Computed values

AgO$_{4}$I (space group I-42m), -1% isotropic strain within the (001) plane; vdW-DF-C09; frequency of the lowest Γ-point optical mode (negative values denote imaginary frequencies): 69.98 cm^-1
ScSbSe$_{2}$Te (space group R3m); SevenNet-0+D3(BJ) (machine-learned potential); frequency of the lowest Γ-point optical mode (negative values denote imaginary frequencies): 48.86 cm^-1